{"formula": "Hf4Zr2GaBi2", "sg": "Amm2", "xc": "HSE12s", "DOS within ~0.4 eV of EF [states/eV per atom]": 0.317, "energy of mixing ΔE_mix (reference states: Hf6GaBi2 and Zr6GaBi2, both in space group P-62m) [meV atom⁻¹]": -27.87}